Simulation summary

| Crystal | Space group | System | Method | Remark | Isotropic hyperfine parameter a for zirconium-91 [MHz] |
|---|---|---|---|---|---|
| monoclinic ZrO2 | P21/c | vacancy of Zr, charge -3, spin 1/2, about C1 symmetry, nucleus: Zr with 7 O at 2.07 to 2.25 Å, 3.2 Å from the atom with the most spin | r2SCAN on HSE06 geometries | this charge is never the stable one; the isotropic part is numerically unsure by about 3 MHz; the isotropic part lacks core polarization; in a test radical the isotropic part was over 25% off the all-electron value | 2.31 |